Al₆P₃Sb₂As in Pm | PET-MAD-S 1.6 (machine-learned potential) | volume 23.7 Å^3/atom
Ni₂GaAs in Pmn2₁ | PET-OMat-S (machine-learned potential) | volume 13.7 Å^3/atom
TaWMo₂ in Cmm2 | PBE | volume 16.4 Å^3/atom
ordered Sn₀.₅Si₀.₅ in I4̄m2 | PET-OMAD-S (machine-learned potential) | volume 26.6 Å^3/atom
ordered MgS₀.₇₅Te₀.₂₅ in P3m1 | PBEsol | volume 24.9 Å^3/atom
YCu2Er in Fm-3m | PBEsol | volume 19.9 Å^3/atom
V₂CO in R3̄m | PET-OMat-S (machine-learned potential) | volume 10.0 Å^3/atom
SnGe₂CSi₈ in Cm | GFN1-xTB (tight binding) | volume 20.7 Å^3/atom